Simulation summary

With r2SCAN, we obtain for Zn2SnO4 (P4122) with Mo/(Mo+Sn) = 6.25% (7.7×10²⁰ cm⁻³) (periodically repeated neutral dopants, lattice constants fixed at the undoped r2SCAN values) (remark: not checked against measurements) an average linear lattice strain if the cell were allowed to relax of -0.042 %, a lattice strain parallel to c on releasing the cell constraint of 0.074 %, a linear strain transverse to c on releasing the cell constraint of -0.100 %, a linear lattice strain per unit dopant concentration of -0.55 Å^3 and a computed bandgap shift caused solely by the dopants' lattice strain of 0.002 eV.

With PBEsol ΔSCF on r2SCAN+rVV10 geometries, we obtain for an N atom (in C4H12N2Si; bonded to 2 C and Si) of reacted SiH(NMe2)3 (split into C4H12N2Si (on Ga and O), H (on Ga) and C2H6N (on Ga)) on bare β-Ga2O3(010) (coverage 0.73 per nm²) (remark: not checked against measurements; the surface is metastable, as it has a lower form; other products may be lower) a N 1s core-level shift relative to N bonded to 2 C and Si in gas-phase SiH(NMe2)3 of 0.81 eV.